Computed values

tetragonal Hf₅Mn₄Ni in P4/mmm, no. 123 was studied in r2SCAN meta-GGA, where its N_5d(EF) of Hf in states/(eV·Hf atom) equals 0.49, its N_3d(EF) of Mn in states/(eV·Mn atom) equals 0.63 and its N_3d(EF) of Ni in states/(eV·Ni atom) equals 0.23.
orthorhombic AgTaS₃ in Cmcm, no. 63 was studied in r2SCAN meta-GGA, where its N_4d(EF) of Ag in states/(eV·Ag atom) equals 0.006, its N_5d(EF) of Ta in states/(eV·Ta atom) equals 0.022 and its N_3p(EF) of S in states/(eV·S atom) equals 0.009.
orthorhombic HfCu₆Al₆ in Immm, no. 71 was studied in r2SCAN meta-GGA, where its N_5d(EF) of Hf in states/(eV·Hf atom) equals 1.09, its N_3d(EF) of Cu in states/(eV·Cu atom) equals 0.087 and its N_3p(EF) of Al in states/(eV·Al atom) equals 0.24.
Within r2SCAN meta-GGA, monoclinic LaNiPtSn₂ in P2₁/m, no. 11 is found to have a N_5d(EF) of La in states/(eV·La atom) of 0.72, a N_4f(EF) of La in states/(eV·La atom) of 0.097, a N_3d(EF) of Ni in states/(eV·Ni atom) of 0.60, a N_5d(EF) of Pt in states/(eV·Pt atom) of 0.22, a N_5s(EF) of Sn in states/(eV·Sn atom) of 0.045 and a N_5p(EF) of Sn in states/(eV·Sn atom) of 0.39.
Within r2SCAN meta-GGA, trigonal FePt₂O₆ in P3̄1m, no. 162 is found to have a N_3d(EF) of Fe in states/(eV·Fe atom) of 0.15, a N_5d(EF) of Pt in states/(eV·Pt atom) of 0.62 and a N_2p(EF) of O in states/(eV·O atom) of 0.39.
rhombohedral Ba₂SrPt₉ in R3̄m, no. 166 was studied in r2SCAN meta-GGA, where its N_5d(EF) of Ba in states/(eV·Ba atom) equals 0.14, its N_4d(EF) of Sr in states/(eV·Sr atom) equals 0.10 and its N_5d(EF) of Pt in states/(eV·Pt atom) equals 0.63.
Within r2SCAN meta-GGA, tetragonal Y₂Pt₃CuSn₄ in P4̄m2, no. 115 is found to have a N_4d(EF) of Y in states/(eV·Y atom) of 0.63, a N_5d(EF) of Pt in states/(eV·Pt atom) of 0.21, a N_3d(EF) of Cu in states/(eV·Cu atom) of 0.11, a N_5s(EF) of Sn in states/(eV·Sn atom) of 0.042 and a N_5p(EF) of Sn in states/(eV·Sn atom) of 0.32.
monoclinic Rb₂UPuSe₄ in P2/m, no. 10 was studied in r²SCAN+rVV10, where its N_6d(EF) of U in states/(eV·U atom) equals 0.12, its N_5f(EF) of U in states/(eV·U atom) equals 0.45, its N_6d(EF) of Pu in states/(eV·Pu atom) equals 0.058, its N_5f(EF) of Pu in states/(eV·Pu atom) equals 1.60 and its N_4p(EF) of Se in states/(eV·Se atom) equals 0.027.